Calculations on a Ga atom (bonded to 4 O; 3.03 Å from the defect) at an O vacancy holding one H (charge -1; as H on metal; the missing O was bonded to 2 In and 1 Ga; nearest metals Ga at 1.8 Å, In at 2.2 Å, Zn at 2.7 Å, Ga at 3.0 Å and In at 3.2 Å) in low-density a-InGaZnO4 (ρ = 4.75 g/cm³) with HSE06 on r²SCAN geometries (remark: such values missed their lab check; a learned potential made the glass; it may ionize in a larger cell; metals trap two of the electrons, and in HSE06 such forms are almost never as stable as charge +1) yield a ⁷¹Ga QCC (C_Q) of 16.0 MHz. With BEEF-vdW on rescaled rev-vdW-DF2 geometries, we obtain for substitutional Ge on one Al site 4.0 Å below the Al-terminated Al3Ta(110) surface (remark: the same calculation in rev-vdW-DF2 missed its lab check on pure metals) a substitution energy E_sub (Ge on the Al site, elemental solid reference states) of 0.52 eV. Calculations on the reaction CH2NHC* → CHNHC* + H* on Ru(10-11) with rev-vdW-DF2 (remark: this method missed its lab check) yield an intrinsic activation energy of the surface step, from the adsorbed reactant of 0.38 eV. Calculations on a substitutional fluorine atom in diamond (carbon) (charge -1, spin 1, about C3v symmetry, nucleus: C with 3 C at 1.46 to 1.48 Å, with the most spin, mean of 3 alike) with HSE06 hybrid DFT yield a ¹³C isotropic hyperfine parameter a_iso of 79.0 MHz, an axial component b of the carbon-13 hyperfine tensor (A∥ = a + 2b) of 29.8 MHz, an atomic spin population (Voronoi partitioning) of 0.499 electrons, a s contribution to the site's PAW-sphere spin magnetisation of 0.032 electrons and a p-orbital spin population in the atom's PAW sphere of 0.323 electrons. Calculations on Ga3 Rh1 (No. 63) (crystal structure from r2SCAN, cell edges a, c, b in order of increasing length) with r2SCAN meta-GGA yield a ⟨vF⟩ of 6.46 ×10⁵ m/s. With B2GP-PLYP-D3(BJ)//ωB97X-D3(BJ), we obtain for the fragmentation of gaseous Ga(SiCl3)Cl2 into GaCl2 and SiCl3⁻ upon electron capture (remark: not checked against measurements) a minimum energy thermochemically required for the reaction at 0 K of 0.04 eV. Calculations on O on C's site next to interstitial O in 4H-SiC (P63mc) (in its lowest form at each charge) with HSE06 hybrid DFT (remark: its two charges lie on unlike sites or axes; not checked against measurements) yield a (0/+2) CTL above the VBM of 0.44 eV, a pressure derivative of the (+2/0) level position above the valence-band maximum of 4 meV/GPa and a d(EC − ET)/dp, +2/0 level of -2 meV/GPa. Calculations on B1 MgO with 4 substitutional Be on the Mg sublattice per 16-formula-unit supercell (single stress-free SQS cell, P1, axes apc ≤ bpc ≤ cpc) with PBEsol on r²SCAN+rVV10 geometries (remark: not checked against measurements) yield a mean Born dynamical charge of oxygen in the a direction of -1.94 e, an average Born effective charge of O along the b axis of -1.95 e and a mean Born effective charge Z*cc of O of -1.94 e. With transition-state theory on RPBE//r²SCAN+rVV10, we obtain for the etch step *AlCl + *OH + HCl(g) → *AlCl-Cl + H2O(g) (HCl turning OH into H2O) on chlorinated α-Al2O3(0001), with 5.1 terminal Cl and 5.1 bridging OH per nm² (cell area 1.37 nm²) (remark: not checked against measurements) a log10 of the rate per empty site in s⁻¹ for gas-phase reactant at 1 Torr crossing the barrier at 25 °C of -27.9, a log10 of the rate per empty site in s⁻¹ for gas-phase reactant at 1 Torr crossing the barrier at 250 °C of -15.0 and a log10 of the rate per empty site in s⁻¹ for gas-phase reactant at 1 Torr crossing the barrier at 600 °C of -8.1. Calculations on CH3 on N's site in free-standing monolayer h-BN with dielectric-dependent range-separated hybrid r²SCAN (remark: the same atoms are lower as another defect; the conduction band edge is a weakly bound state; such values missed their lab check) yield a (0/+2) CTL below the CBM of 7.30 eV and a (-2/0) CTL below the CBM of 0.57 eV. Calculations on MoOCl4 adsorbed on a full inhibitor layer of trimethoxy(propyl)silane (bound by Si(nPr)(OMe)3 → SiC5H13O2* + CH2O* + ½ H2; 2.0 per nm²) on bare Mo(110) (1.54 nm² cell) with r²SCAN+rVV10 (remark: not checked against measurements) yield an E_ads of the molecule (negative = bound) of -4.06 eV. With r²SCAN+rVV10, we obtain for a gain peak (mostly the symmetric N-H stretch of NH2 bonded to Hf and Si) in the infrared difference spectrum (after less before, reacting groups only, field normal to the surface, 20 cm-1 line width) of the step N-H* + HfCl4 → N-HfCl3* + HCl on fully passivated Si(100)-2×1 with one NH2 on each dimer atom along one side of the row and one H on each along the other (simulation cell of 1.2 nm²) (remark: not checked against measurements; this method's intensities are noisy on Si and Ge, and weak ones by twofold or more; the product may have lower forms) an IR intensity gain per cell, expressed as a single line of equal peak height of 4.9 km/mol.